ZrNb3N4 in P-6m2, B substituting for N (next to 6 Nb), 1 in 16 | PET-MAD-S 1.6 (machine-learned potential) | energy of substitution: 1.59 eV
Li4Ca3Si2N6 in C2/m | HSE06 | computed largest gap near EF: 3.536 eV | computed energy separation between the highest filled and lowest empty states: 3.536 eV
BaMnF4 in Cmc21, (010) surface, 7.5 Å film | r2SCAN (remark: not the ground state) | electron affinity (EA): 1.69 eV
Ti8Ru3Pd in P4/mmm, neutral palladium vacancy defect (Vac_{Pd}), 48-atom supercell, referenced to the pure elements | PBEsol | ΔEf: 2.54 eV
MgPdAu6 in I4/mmm, (100) surface plane, slab thickness = 10.0 Å | EAM (force field) | specific surface energy: 0.98 J m-2
SrPd5Bi2 in Immm, (001) surface plane, slab thickness = 17.2 Å | optB86b-vdW | vacuum work function: 4.37 eV
LaScAl2O6 in Imm2, (100) surface plane, slab thickness = 10.6 Å | PBEsol (remark: doubtful: the cells may differ in a second way, such as a distortion that only some of them made, so their differences needn't come from the stated change) | film thickness (nucleus to nucleus): 9.606 Å
SrTiIr in P4/nmm, (100) surface plane, slab thickness = 8.6 Å | LDA (remark: doubtful: it includes the strain energy of another functional's geometry) | specific surface energy: 1.48 J m-2